Calculated properties

## Pb2ZnWO6 (R3)
hybrid DFT (HSE06) results
formation energy: -1.6 eV/atom

## SO$_{3}$I$_{2}$Cl (P-1, no. 2)
HSE06+D3 results
formation energy: -0.6 eV/atom

## Zr$_{6}$FeSn$_{2}$ (P-62m, no. 189)
DFT (r2SCAN) results
formation energy: -0.4 eV/atom

## LuMgTl (P-62m, no. 189)
DFT (r2SCAN) results
formation energy: -0.3 eV/atom

## RbPd2I4 (Pmmm)
r²SCAN+rVV10 results
formation energy: -0.5 eV/atom

## BaAgGe (P-6m2)
DFT (r2SCAN) results
formation energy: -0.4 eV/atom

## Bi$_{2}$MnGaO$_{6}$ (Pc, no. 7)
r²SCAN+U+rVV10 results
formation energy: -1.7 eV/atom

## Mn$_{2}$PN$_{3}$ (P1, no. 1)
r²SCAN+rVV10 results
formation energy: -0.7 eV/atom

## Nb$_{4}$H$_{5}$ (P-43m, no. 215)
DFT (r2SCAN) results
formation energy: -0.2 eV/atom

## Rh2Ge3Se3 (R-3)
r²SCAN+rVV10 results
formation energy: -0.5 eV/atom

## monoclinic terbium oxide hydroxide
DFT (r2SCAN) results
formation energy: -2.9 eV/atom

## Co4P (P-421c)
DFT (r2SCAN) results
formation energy: -0.1 eV/atom

## W$_{3}$Se$_{4}$Br$_{2}$Cl$_{2}$ (Cm, no. 8)
r²SCAN+rVV10 results
formation energy: -0.7 eV/atom

## AgTaS$_{3}$ (Cmcm, no. 63)
BEEF-vdW results
formation energy: -0.7 eV/atom

## MnF$_{3}$ (manganic fluoride) (P3$_{1}$21, no. 152)
r²SCAN+U results
formation energy: -2.8 eV/atom
experiment: MnF3 (C2/c): formation enthalpy = -1071.1 kJ/mol, or -2.7753 eV/atom (298 K)

## monoclinic sodium hexafluorovanadate(III)
r²SCAN+U results
formation energy: -3.1 eV/atom